Computed values

r2SCAN+rVV10 run on Si0.5Ge0.5(100)(2×1) with two Cl per dimer (one on each atom), etch step (*Ge)GeCl3 + H(g) → *Ge• + GeHCl3(g) (H• breaking the last Ge-Ge back bond; once the site has reacted with 2 Cl2), at a site with one Ge that starts bonded to Cl at 2.17, Cl at 2.17, Cl at 2.19 and Ge at 2.57 Å, whose 2.57 Å bond breaks, 1.22 nm² cell (remark: includes the strain of a crowded layer; may include the relief of strain in an etched pit; one random arrangement of the alloy) finished: change in the cell's outward dipole (after the step, with any gaseous product gone, from the surface before the step) = 0.20 e Å